Simulation summary

1. MoWTaSi₆ (I4mm, No. 107), (110) face, 4.5 Å film: r2SCAN+SOC (remark: doubtful: it includes the strain energy of another functional's geometry) surface energy 2.23 J m⁻²
2. Ir₂EuSi₂ (I4/mmm, No. 139), (100) face, 8.1 Å film: r2SCAN (remark: doubtful: it includes the strain energy of another functional's geometry) surface energy 1.95 J m⁻²